Computed values

a collision-limit estimate on r2SCAN-D4//PBE0-D3(BJ) gives the gas-phase reaction Mo(PF3)6 → Mo(PF3)5 + PF3 (remark: not checked against measurements) a maximum possible log10 k∞ at 200 °C, k∞ in s⁻¹ of 0.5, a maximum possible log10 k∞ at 300 °C, k∞ in s⁻¹ of 4.0 and a maximum possible log10 k∞ at 400 °C, k∞ in s⁻¹ of 6.5.
a collision-limit estimate on r2SCAN-D4//PBE0-D3(BJ) predicts that the gas-phase reaction Si(NMe2)3(OCH2CF3) → Si(NMe2)3 + OCH2CF3 (remark: not checked against measurements) has a maximum possible log10 k∞ at 200 °C, k∞ in s⁻¹ of -31.8, a maximum possible log10 k∞ at 300 °C, k∞ in s⁻¹ of -22.5 and a maximum possible log10 k∞ at 400 °C, k∞ in s⁻¹ of -16.0.
a collision-limit estimate on r2SCAN-D4//PBE0-D3(BJ) gives the gas-phase reaction Bi(SiH3)Cl2 → BiCl2 + SiH3 (remark: not checked against measurements) a maximum possible log10 k∞ at 200 °C, k∞ in s⁻¹ of -2.4, a maximum possible log10 k∞ at 300 °C, k∞ in s⁻¹ of 1.1 and a maximum possible log10 k∞ at 400 °C, k∞ in s⁻¹ of 3.6.
a collision-limit estimate on CCSD(T)//PBE0-D3(BJ) predicts that the gas-phase reaction Ti(OEt)4 → Ti(OEt)3 + OEt (remark: not checked against measurements) has a maximum possible log10 k∞ at 200 °C, k∞ in s⁻¹ of -23.7, a maximum possible log10 k∞ at 300 °C, k∞ in s⁻¹ of -15.8 and a maximum possible log10 k∞ at 400 °C, k∞ in s⁻¹ of -10.3.
a collision-limit estimate on ωB97M-V//PBE0-D3(BJ) gives the gas-phase reaction CdH2 → CdH + H (remark: not checked against measurements) a maximum possible log10 k∞ at 200 °C, k∞ in s⁻¹ of -17.2, a maximum possible log10 k∞ at 300 °C, k∞ in s⁻¹ of -11.3 and a maximum possible log10 k∞ at 400 °C, k∞ in s⁻¹ of -7.1.
a collision-limit estimate on CCSD(T)//PBE0-D3(BJ) predicts that the gas-phase reaction P(NEt2)3 → P(NEt2)2 + NEt2 (remark: not checked against measurements) has a maximum possible log10 k∞ at 200 °C, k∞ in s⁻¹ of -9.6, a maximum possible log10 k∞ at 300 °C, k∞ in s⁻¹ of -4.2 and a maximum possible log10 k∞ at 400 °C, k∞ in s⁻¹ of -0.4.
a collision-limit estimate on PBE0-D3(BJ) gives the gas-phase reaction YCp3(NCMe) → YCp3 + MeCN (NCMe: acetonitrile) (remark: not checked against measurements) a maximum possible log10 k∞ at 200 °C, k∞ in s⁻¹ of 10.6, a maximum possible log10 k∞ at 300 °C, k∞ in s⁻¹ of 11.8 and a maximum possible log10 k∞ at 400 °C, k∞ in s⁻¹ of 12.6.
a collision-limit estimate on ωB97M(2)//PBE0-D3(BJ) gives the gas-phase reaction Hf(tBu)Cl3 → HfCl3 + tBu (remark: not checked against measurements) a maximum possible log10 k∞ at 200 °C, k∞ in s⁻¹ of -12.0, a maximum possible log10 k∞ at 300 °C, k∞ in s⁻¹ of -6.5 and a maximum possible log10 k∞ at 400 °C, k∞ in s⁻¹ of -2.6.
a collision-limit estimate on ωB97M-V//PBE0-D3(BJ) predicts that the gas-phase reaction [AlCl2(NEt2)]2 → 2 AlCl2(NEt2) (remark: not checked against measurements) has a maximum possible log10 k∞ at 200 °C, k∞ in s⁻¹ of -9.5, a maximum possible log10 k∞ at 300 °C, k∞ in s⁻¹ of -4.2 and a maximum possible log10 k∞ at 400 °C, k∞ in s⁻¹ of -0.6.
a collision-limit estimate on r2SCAN-D4//PBE0-D3(BJ) predicts that the gas-phase reaction BeI2 → BeI + I (remark: not checked against measurements) has a maximum possible log10 k∞ at 200 °C, k∞ in s⁻¹ of -24.7, a maximum possible log10 k∞ at 300 °C, k∞ in s⁻¹ of -17.6 and a maximum possible log10 k∞ at 400 °C, k∞ in s⁻¹ of -12.6.
a collision-limit estimate on ωB97M-V//PBE0-D3(BJ) gives the gas-phase reaction TaF4(NMe2) → TaF3(NMe2) + F (remark: not checked against measurements) a maximum possible log10 k∞ at 200 °C, k∞ in s⁻¹ of -47.1, a maximum possible log10 k∞ at 300 °C, k∞ in s⁻¹ of -35.8 and a maximum possible log10 k∞ at 400 °C, k∞ in s⁻¹ of -27.9.
a collision-limit estimate on CCSD(T)//PBE0-D3(BJ) gives the gas-phase reaction SiPh(OMe)3 → SiPh(OMe)2 + OMe (remark: not checked against measurements) a maximum possible log10 k∞ at 200 °C, k∞ in s⁻¹ of -37.9, a maximum possible log10 k∞ at 300 °C, k∞ in s⁻¹ of -28.0 and a maximum possible log10 k∞ at 400 °C, k∞ in s⁻¹ of -20.9.
a collision-limit estimate on CCSD(T)//PBE0-D3(BJ) predicts that the gas-phase reaction SbH2(SiH3) → SbH2 + SiH3 (remark: not checked against measurements) has a maximum possible log10 k∞ at 200 °C, k∞ in s⁻¹ of -9.1, a maximum possible log10 k∞ at 300 °C, k∞ in s⁻¹ of -4.5 and a maximum possible log10 k∞ at 400 °C, k∞ in s⁻¹ of -1.3.
a collision-limit estimate on CCSD(T)//PBE0-D3(BJ) predicts that the gas-phase reaction V(vinyl)Cl3 → VCl3 + vinyl (remark: not checked against measurements; the program warned about an electronic state) has a maximum possible log10 k∞ at 200 °C, k∞ in s⁻¹ of -6.9, a maximum possible log10 k∞ at 300 °C, k∞ in s⁻¹ of -2.5 and a maximum possible log10 k∞ at 400 °C, k∞ in s⁻¹ of 0.6.
a collision-limit estimate on ωB97M(2)//PBE0-D3(BJ) predicts that the gas-phase reaction [MoF5]2 → 2 MoF5 (remark: not checked against measurements; a ground state's spin is unsure) has a maximum possible log10 k∞ at 200 °C, k∞ in s⁻¹ of 6.1, a maximum possible log10 k∞ at 300 °C, k∞ in s⁻¹ of 8.5 and a maximum possible log10 k∞ at 400 °C, k∞ in s⁻¹ of 10.1.
a collision-limit estimate on r2SCAN-D4//PBE0-D3(BJ) predicts that the gas-phase reaction Y(hmds)3 → Y(hmds)2 + hmds (hmds: bis(trimethylsilyl)amido) (remark: not checked against measurements; the functionals disagree widely) has a maximum possible log10 k∞ at 200 °C, k∞ in s⁻¹ of -28.3, a maximum possible log10 k∞ at 300 °C, k∞ in s⁻¹ of -19.4 and a maximum possible log10 k∞ at 400 °C, k∞ in s⁻¹ of -13.1.
a collision-limit estimate on PBE0-D3(BJ) gives the gas-phase reaction [Cu(NMe2)]2 → 2 Cu(NMe2) (remark: not checked against measurements) a maximum possible log10 k∞ at 200 °C, k∞ in s⁻¹ of -6.6, a maximum possible log10 k∞ at 300 °C, k∞ in s⁻¹ of -2.0 and a maximum possible log10 k∞ at 400 °C, k∞ in s⁻¹ of 1.2.
a collision-limit estimate on ωB97M(2)//PBE0-D3(BJ) predicts that the gas-phase reaction InMe(NMe2)2 → InMe(NMe2) + NMe2 (remark: not checked against measurements) has a maximum possible log10 k∞ at 200 °C, k∞ in s⁻¹ of -8.2, a maximum possible log10 k∞ at 300 °C, k∞ in s⁻¹ of -3.4 and a maximum possible log10 k∞ at 400 °C, k∞ in s⁻¹ of 0.0.
a collision-limit estimate on r2SCAN-D4//PBE0-D3(BJ) gives the gas-phase reaction TaF2Cl3 → TaF2Cl2 + Cl (remark: not checked against measurements) a maximum possible log10 k∞ at 200 °C, k∞ in s⁻¹ of -26.5, a maximum possible log10 k∞ at 300 °C, k∞ in s⁻¹ of -18.8 and a maximum possible log10 k∞ at 400 °C, k∞ in s⁻¹ of -13.3.
a collision-limit estimate on r2SCAN-D4//PBE0-D3(BJ) predicts that the gas-phase reaction BiEt2 → BiEt + Et (remark: not checked against measurements) has a maximum possible log10 k∞ at 200 °C, k∞ in s⁻¹ of 4.6, a maximum possible log10 k∞ at 300 °C, k∞ in s⁻¹ of 7.2 and a maximum possible log10 k∞ at 400 °C, k∞ in s⁻¹ of 9.0.
a collision-limit estimate on ωB97M-V//PBE0-D3(BJ) predicts that the gas-phase reaction Zr(OMe)3(OiPr) → Zr(OMe)2(OiPr) + OMe (remark: not checked against measurements) has a maximum possible log10 k∞ at 200 °C, k∞ in s⁻¹ of -31.7, a maximum possible log10 k∞ at 300 °C, k∞ in s⁻¹ of -22.7 and a maximum possible log10 k∞ at 400 °C, k∞ in s⁻¹ of -16.3.
a collision-limit estimate on ωB97M-V//PBE0-D3(BJ) predicts that the gas-phase reaction [Al(NMe2)3]2 → 2 Al(NMe2)3 (remark: not checked against measurements) has a maximum possible log10 k∞ at 200 °C, k∞ in s⁻¹ of -2.2, a maximum possible log10 k∞ at 300 °C, k∞ in s⁻¹ of 1.7 and a maximum possible log10 k∞ at 400 °C, k∞ in s⁻¹ of 4.3.
a collision-limit estimate on ωB97M-V//PBE0-D3(BJ) predicts that the gas-phase reaction Co(acac)(cod) → Co(acac) + cod (acac: acetylacetonato, cod: 1,5-cyclooctadiene) (remark: not checked against measurements; the functionals disagree widely; a ground state's spin is unsure) has a maximum possible log10 k∞ at 200 °C, k∞ in s⁻¹ of -1.8, a maximum possible log10 k∞ at 300 °C, k∞ in s⁻¹ of 1.9 and a maximum possible log10 k∞ at 400 °C, k∞ in s⁻¹ of 4.5.
a collision-limit estimate on CCSD(T)//PBE0-D3(BJ) gives the gas-phase reaction Mg(iPrCp)2 → Mg(iPrCp) + iPrCp (remark: not checked against measurements) a maximum possible log10 k∞ at 200 °C, k∞ in s⁻¹ of -16.2, a maximum possible log10 k∞ at 300 °C, k∞ in s⁻¹ of -9.6 and a maximum possible log10 k∞ at 400 °C, k∞ in s⁻¹ of -5.0.
a collision-limit estimate on ωB97M-V//PBE0-D3(BJ) predicts that the gas-phase reaction [GaMe2(NMe2)]2 → 2 GaMe2(NMe2) (remark: not checked against measurements) has a maximum possible log10 k∞ at 200 °C, k∞ in s⁻¹ of -0.1, a maximum possible log10 k∞ at 300 °C, k∞ in s⁻¹ of 3.4 and a maximum possible log10 k∞ at 400 °C, k∞ in s⁻¹ of 5.8.
a collision-limit estimate on ωB97M-V//PBE0-D3(BJ) gives the gas-phase reaction SnCl3(OMe) → SnCl3 + OMe (remark: not checked against measurements) a maximum possible log10 k∞ at 200 °C, k∞ in s⁻¹ of -13.9, a maximum possible log10 k∞ at 300 °C, k∞ in s⁻¹ of -8.2 and a maximum possible log10 k∞ at 400 °C, k∞ in s⁻¹ of -4.2.
a collision-limit estimate on ωB97M-V//PBE0-D3(BJ) predicts that the gas-phase reaction GaF(OH)2 → Ga(OH)2 + F (remark: not checked against measurements) has a maximum possible log10 k∞ at 200 °C, k∞ in s⁻¹ of -39.8, a maximum possible log10 k∞ at 300 °C, k∞ in s⁻¹ of -29.9 and a maximum possible log10 k∞ at 400 °C, k∞ in s⁻¹ of -22.9.
a collision-limit estimate on CCSD(T)//PBE0-D3(BJ) predicts that the gas-phase reaction TeCl(NCO) → TeCl + NCO (remark: not checked against measurements; spin-orbit coupling is treated only roughly) has a maximum possible log10 k∞ at 200 °C, k∞ in s⁻¹ of -9.7, a maximum possible log10 k∞ at 300 °C, k∞ in s⁻¹ of -5.0 and a maximum possible log10 k∞ at 400 °C, k∞ in s⁻¹ of -1.8.
a collision-limit estimate on PBE0-D3(BJ) gives the gas-phase reaction PCl2(OiPr) → PCl2 + OiPr (remark: not checked against measurements) a maximum possible log10 k∞ at 200 °C, k∞ in s⁻¹ of -19.0, a maximum possible log10 k∞ at 300 °C, k∞ in s⁻¹ of -12.2 and a maximum possible log10 k∞ at 400 °C, k∞ in s⁻¹ of -7.4.
a collision-limit estimate on r2SCAN-D4//PBE0-D3(BJ) predicts that the gas-phase reaction Sn(OMe)2 → Sn(OMe) + OMe (remark: not checked against measurements) has a maximum possible log10 k∞ at 200 °C, k∞ in s⁻¹ of -17.5, a maximum possible log10 k∞ at 300 °C, k∞ in s⁻¹ of -11.3 and a maximum possible log10 k∞ at 400 °C, k∞ in s⁻¹ of -6.9.
a collision-limit estimate on CCSD(T)//PBE0-D3(BJ) predicts that the gas-phase reaction AgH → Ag + H (remark: not checked against measurements) has a maximum possible log10 k∞ at 200 °C, k∞ in s⁻¹ of -10.3, a maximum possible log10 k∞ at 300 °C, k∞ in s⁻¹ of -5.9 and a maximum possible log10 k∞ at 400 °C, k∞ in s⁻¹ of -2.8.
a collision-limit estimate on ωB97M(2)//PBE0-D3(BJ) predicts that the gas-phase reaction PtF4 → PtF3 + F (remark: not checked against measurements; spin-orbit coupling is treated only roughly) has a maximum possible log10 k∞ at 200 °C, k∞ in s⁻¹ of -12.8, a maximum possible log10 k∞ at 300 °C, k∞ in s⁻¹ of -7.5 and a maximum possible log10 k∞ at 400 °C, k∞ in s⁻¹ of -3.8.